formula; space group; case; theory; result
Ge₃Si₃N₈; P6̄; O_N (next to 3 Ge), O doping level: 6.25%; PBEsol; "cell length a 7.901 Å; lattice constant c 2.998 Å; mean dopant-site bond length (CN = 3) 1.924 Å; atomic volume change ΔΩ/Ω0 1.739 %"
Ag3In4Sb; Pm; -; PBEsol; "cell length a 5.627 Å; cell length b 4.456 Å; lattice constant c 7.334 Å; crystallographic density Dx 8.173 g/cm3; mean NN distance 2.801 Å; average bond length from Sb to its 5 closest atoms 2.890 Å"
NbWTe4; P-6m2; I substituting for Te (next to 3 Nb), 1 in 16; rev-vdW-DF2; "cell length a 3.599 Å; lattice constant c 14.02 Å; mean dopant-site bond length (CN = 3) 2.858 Å; atomic volume change ΔΩ/Ω0 0.795 %"
ScInO₃; R32; -; PBEsol; "cell length a 5.408 Å; lattice constant c 14.47 Å"
Sn; Cmce; Pb substituting for Sn (11-fold site), 3.12% Pb; PBE; "cell length a 10.62 Å; cell length b 6.507 Å; lattice constant c 6.493 Å; mean dopant-site bond length (CN = 11) 3.407 Å; atomic volume change ΔΩ/Ω0 0.189 %"
In₆NP₂As₃; P3m1; Ge_As (site 3 of 3), Ge doping level: 16.7%; r2SCAN; "cell length a 4.127 Å; lattice constant c 20.57 Å; mean dopant-site bond length (CN = 4) 2.662 Å; atomic volume change ΔΩ/Ω0 -0.007 %"
SiC; P3m1; P substituting for C (site 2 of 5), 1 in 20; PBE; "cell length a 3.124 Å; lattice constant c 12.78 Å; mean dopant-site bond length (CN = 4) 2.167 Å; atomic volume change ΔΩ/Ω0 2.909 %"
MgCuAs; P4/nmm; Te substituting for As, 1 in 8; PBEsol; "cell length a 3.995 Å; lattice constant c 6.334 Å; mean dopant-site bond length (CN = 9) 2.861 Å; atomic volume change ΔΩ/Ω0 3.571 %"
CuCrS₂; R3m; Sn_Cr, 1 out of 7; r2SCAN; "cell length a 3.572 Å; lattice constant c 18.29 Å; mean dopant-site bond length (CN = 7) 2.674 Å; atomic volume change ΔΩ/Ω0 3.157 %"
Ti₂AgCu; P4mm; -; PBEsol; "cell length a 3.153 Å; lattice constant c 6.069 Å; crystallographic density Dx 7.353 g/cm3; mean NN distance 2.658 Å; separation of the closest pair of atoms 2.606 Å"
LiSb; P4/mmm; Au_Li, 1 out of 16; r2SCAN; "cell length a 3.181 Å; lattice constant c 4.257 Å; mean dopant-site bond length (CN = 12) 3.091 Å; atomic volume change ΔΩ/Ω0 0.421 %"
HfTiSi₂; Cm; Ge_Si (site 5 of 6), Ge doping level: 6.25%; PBEsol; "cell length a 13.35 Å; cell length b 7.388 Å; lattice constant c 5.105 Å; mean dopant-site bond length (CN = 9) 2.647 Å; atomic volume change ΔΩ/Ω0 0.420 %"